Crystal & System & Method & Remark & Quadrupole coupling C_Q of ¹⁷O [MHz] & Field-gradient asymmetry η \\
\hline
amorphous form of InGaZnO₄ & O atom (of a hydroxyl; neighbours Zn at 1.96 Å (which has 5 O), Zn at 2.10 Å (4 O), In at 2.25 Å (5 O); H at 0.978 Å; 0.98 Å from the defect) at interstitial H (charge -1; as a hydroxyl; nearest metals Zn at 2.4 Å, In at 2.6 Å, In at 2.6 Å, Zn at 2.8 Å and In at 3.2 Å) & r2SCAN & such values missed their lab check; a learned potential made the glass; it may ionize in a larger cell; metals trap two of the electrons, and in HSE06 such forms are almost never as stable as charge +1; includes a lasting rearrangement of the glass & -5.43 & 0.34 \\